GGA-PBEsol predicts that AgSbS2 in C2/c has an average distance between Ag and its 6 nearest neighbours of 2.753 Å. GGA-PBEsol predicts that monoclinic Cu2Ag2LiCl5 in Cm, #8 has an average distance between Ag and its 6 nearest neighbours of 2.700 Å and an average distance between Li and its 6 nearest neighbours of 2.674 Å.